According to PBEsol on HSE06 geometries, the In-Zr pair (In_Hf–Zr_Hf) in baddeleyite-type hafnium dioxide (charge 0, spin 1/2, about C1 symmetry, nucleus: Hf with 7 O at 2.07 to 2.18 Å, 2.07 Å from the atom with the most spin) (remark: the isotropic part lacks core polarization) has an isotropic hyperfine coupling constant of ¹⁷⁷Hf of -16.8 MHz and a ¹⁷⁷Hf anisotropic hyperfine parameter b (A∥ = a + 2b) of 0.49 MHz.
At the HSE06 level, the Al-Ti pair (Al_Hf–Ti_Hf) in ordered Hf0.5Zr0.5O2 in Pc (polar orthorhombic phase, Hf and Zr in alternate (001) planes, charge -2, spin 1/2, about C1 symmetry, nucleus: Hf with 7 O at 2.01 to 2.32 Å, 3.77 Å from the atom with the most spin) (remark: hardly checked against measurements for such a metal; the isotropic part lacks core polarization) shows an isotropic hyperfine coupling constant of ¹⁷⁷Hf of 1.75 MHz and a ¹⁷⁷Hf anisotropic hyperfine parameter b (A∥ = a + 2b) of 0.21 MHz.
At the r2SCAN on HSE06 geometries level, a Co-on-Hf substitution in hafnon (hafnium orthosilicate) (charge +1, spin 3, about C1 symmetry, nucleus: Hf with 8 O at 2.07 to 2.28 Å, 3.87 Å from the atom with the most spin) (remark: hardly checked against measurements for such a metal; a lower, rearranged state exists; the ground state is unsure; the isotropic part lacks core polarization) shows an isotropic hyperfine coupling constant of ¹⁷⁷Hf of -3.00 MHz and a ¹⁷⁷Hf anisotropic hyperfine parameter b (A∥ = a + 2b) of -0.10 MHz.
At the DD-PBE0 on HSE06 geometries level, the Hf-Cu pair (Hf_Si–Cu_i) in quartz (silicon dioxide) in P3221 (charge +2, spin 1/2, about C1 symmetry, nucleus: Hf with 4 O at 1.88 to 2.02 Å, part of the defect, 2.97 Å from the atom with the most spin) (remark: hardly checked against measurements for such a metal; the isotropic part lacks core polarization) shows an isotropic hyperfine coupling constant of ¹⁷⁷Hf of -5.33 MHz and a ¹⁷⁷Hf anisotropic hyperfine parameter b (A∥ = a + 2b) of 0.26 MHz.
According to HSE06, Hf on La's site next to interstitial O in hexagonal La2O3 in P-3m1 (charge +2, spin 1/2, about C1 symmetry, nucleus: Hf with 6 O at 2.05 to 2.27 Å, part of the defect, 3.2 Å from the atom with the most spin) (remark: the isotropic part lacks core polarization) has an isotropic hyperfine coupling constant of ¹⁷⁷Hf of -10.4 MHz and a ¹⁷⁷Hf anisotropic hyperfine parameter b (A∥ = a + 2b) of -0.38 MHz.
According to DD-PBE0 on HSE06 geometries, Hf on Ge's site next to a vacancy of O in alpha-quartz GeO2 in P3121 (charge +1, spin 1/2, about C1 symmetry, nucleus: Hf with 5 O at 1.88 to 2.40 Å, part of the defect, 4.49 Å from the atom with the most spin) (remark: this charge is never the stable one; the isotropic part lacks core polarization) has an isotropic hyperfine coupling constant of ¹⁷⁷Hf of -0.03 MHz and a ¹⁷⁷Hf anisotropic hyperfine parameter b (A∥ = a + 2b) of 0.02 MHz.